Computed values

Task: estimate the PBEsol result for a random distribution of Si on the Al sublattice of RuAl [No. 221] (6.1 per 100 lattice sites, or 12% of the Al sites).
Answer: closest Si···Si contact 3.00 Å, smallest separation between any silicon atom and its nearest aluminum neighbour 2.94 Å, smallest separation between any silicon atom and its nearest ruthenium neighbour 2.47 Å, closest Al···Al contact 2.89 Å, smallest separation between any aluminum atom and its nearest ruthenium neighbour 2.52 Å and closest Ru···Ru contact 2.72 Å